Computed values

| crystal | symmetry | system | functional | remark | result |
|---|---|---|---|---|---|
| tetragonal BeAu₂Br₄ | I-42m, no. 121 | - | HSE | - | calculated direct band gap 2.287 eV; hole effective mass (harmonic mean over directions) 0.781 m_0 |
| orthorhombic Ta₂O₅ (tantalum pentoxide) | Cmmm, no. 65 | - | GGA-PBEsol | without LO-TO splitting | ω_max(Γ) 849 cm^-1 |
| tetragonal Fr₂PIBr₄ | I4mm, no. 107 | - | MS0 | - | calculated E_g 2.65 eV |
| Mn2AlB2 MAB phase | Cmmm | +3% biaxial strain in the (001) plane, other dimensions held | MACE-MPA-0 (machine-learned potential) | - | strain energy E_s 24.69 meV per atom; average in-plane normal stress (+ tensile, − compressive) 13.43 GPa |